Crystal  Space group  Method  Result
hexagonal CaSnZn  P6_3/mmc  DFT-r2SCAN  worst-axis ρ_0λ 358 ×10⁻¹⁶ Ω m²
orthorhombic CrMnZr  Imma  DFT-r2SCAN  worst-axis ρ_0λ 16.1 ×10⁻¹⁶ Ω m²; transport spin polarization -13 %
Au8In3  C2/m  DFT-r2SCAN  worst-axis ρ_0λ 12.4 ×10⁻¹⁶ Ω m²
monoclinic PSe5Ti4  C2/m  DFT-r2SCAN  worst-axis ρ_0λ 82.2 ×10⁻¹⁶ Ω m²
Ti2Ni5Pt  Pbam  DFT-r2SCAN  worst-axis ρ_0λ 49.3 ×10⁻¹⁶ Ω m²
tetragonal Au2Pd9Zn  P4/mmm  DFT-r2SCAN  worst-axis ρ_0λ 9.31 ×10⁻¹⁶ Ω m²
Cu5Ge2  Cmcm  DFT-r2SCAN  worst-axis ρ_0λ 13.0 ×10⁻¹⁶ Ω m²
SrPtBi2  Cmcm  r2SCAN+rVV10  worst-axis ρ_0λ 48.9 ×10⁻¹⁶ Ω m²